First-principles data

| crystal | system | method | remark | result |
|---|---|---|---|---|
| pristine Si(100) in the p(2×2) asymmetric-dimer structure | one impact of a neutral 25 eV Xe atom, 0° off-normal, 0 K slab, initial line of flight 1.79 Å from Si in the top layer and 0.84 Å from Si at z = 1.4 Å, depth z positive into the slab from the outermost host atom | r²SCAN molecular dynamics | one trajectory, not a mean | PE gain (t = 1.3 fs) -0.01 eV; PE gain (t = 11.6 fs) 0.06 eV; PE gain (t = 22.3 fs) 0.38 eV; PE gain (t = 33.2 fs) 1.31 eV; PE gain (t = 44.5 fs) 3.06 eV; PE gain (t = 56.5 fs) 5.36 eV |
| GaN(0001) with three Cl for every four top Ga atoms | one impact of a neutral 15 eV Ar atom, along the surface normal, aiming point 0.1 Å from the uppermost Ga atom, trajectory missing Cl 1.8 Å above the top by 1.78 Å and Cl 1.8 Å above the top by 1.85 Å, 0 K slab, depth d > 0 below the host's highest atom, d < 0 above it | r²SCAN molecular dynamics | one trajectory, not a mean | PE gain (t = 46.9 fs) 5.93 eV; PE gain (t = 63.7 fs) 6.35 eV; PE gain (t = 142.3 fs) 8.58 eV; PE gain (t = 206.8 fs) 6.78 eV; PE gain (t = 293.8 fs) 6.60 eV; PE gain (t = 344.4 fs) 4.40 eV |
| amorphous SiO<sub>2</sub> with 1.4 free OH groups per nm² | one impact of a neutral 50 eV Ar atom, incident along the normal, aimed at a point 0.1 Å from the highest Si atom, on a line that passes 1.28 Å from O at the top and 1.96 Å from H 0.1 Å above the top, slab at 0 K, depths below the host's highest atom, negative above it | r²SCAN molecular dynamics | one trajectory, not a mean; a learned potential made the glass | PE gain (t = 32.6 fs) 16.34 eV; PE gain (t = 49.2 fs) 22.81 eV; PE gain (t = 64.8 fs) 24.69 eV; PE gain (t = 79.8 fs) 28.94 eV; PE gain (t = 121.1 fs) 31.27 eV; PE gain (t = 365.2 fs) 17.81 eV |
| initially adsorbate-free Al(111) slab with F added at an areal density of 21.8 nm⁻² | recoil ejection of F from the surface, individual trajectory of fluorine recoiling perpendicularly outward from the very top of the slab, initial kinetic energy 9.782 eV, 2 F–Al bonds to the surface, 0 K, 0.83 nm² cell | r²SCAN molecular dynamics | the fragment may still share charge with the slab where its flight was stopped | PE gain (t = 5.53 fs) 1.30 eV; PE gain (t = 11.71 fs) 3.37 eV; PE gain (t = 17.67 fs) 4.76 eV; PE gain (t = 26.07 fs) 5.93 eV; PE gain (t = 36.06 fs) 6.63 eV; PE gain (t = 45.71 fs) 6.87 eV |
| bare Cu(110) | one impact of a neutral 25 eV Ar atom, incident along the normal, on a line that passes 1.25 Å from Cu at the top and 1.01 Å from Cu 1.1 Å below the top, slab at 0 K, depths below the host's highest atom, negative above it | r²SCAN molecular dynamics | one trajectory, not a mean | PE gain (t = 174.7 fs) 10.99 eV |
| non-crystalline Si<sub>3</sub>N<sub>4</sub> with NH<sub>2</sub> and NH, rearranged, then with added HF at an areal density of 6.9 nm⁻² | recoil ejection of SiF2(NH2)(NH3) from the surface, kick along the outward normal to the group fragment of 1 Si, 2 F, 2 N and 5 H as a whole, which has 1 Si-N bond to the surface and whose Si lies 1.24 Å below the highest atom, 1.16 nm² cell at 0 K, one trajectory after a recoil of 7.98 eV | r²SCAN molecular dynamics | may be off, as the trajectory didn't conserve energy well; a learned potential made the glass | PE gain (t = 379.7 fs) 3.59 eV |
| F-modified TiN(100) (N → 3 F, 1.4 per nm²), initially bare | recoil ejection of Ti from the surface, Ti launched straight out along the surface normal, E<sub>recoil</sub> = 9.235 eV, 4×Ti-N + 1×Ti-F bonds, 2.04 Å under the highest atom, A = 0.71 nm², T = 0 K, one run | r²SCAN molecular dynamics | - | PE gain (t = 87.82 fs) 7.03 eV; PE gain (t = 107.47 fs) 7.22 eV; PE gain (t = 132.73 fs) 7.58 eV; PE gain (t = 160.8 fs) 7.50 eV |
| hydroxylated anatase TiO2(001), with 4.7 terminal OH per nm² | recoil ejection of OH from the surface, kick along the outward normal to the group OH as a whole, which has 1 O-Ti bond to the surface and whose O lies 0.75 Å below the highest atom, 1.28 nm² cell at 0 K, one trajectory after a recoil of 5.724 eV | r²SCAN molecular dynamics | - | PE gain (t = 6.93 fs) 1.17 eV; PE gain (t = 15.15 fs) 2.55 eV; PE gain (t = 24.15 fs) 3.64 eV; PE gain (t = 37.65 fs) 4.45 eV; PE gain (t = 54.15 fs) 4.78 eV |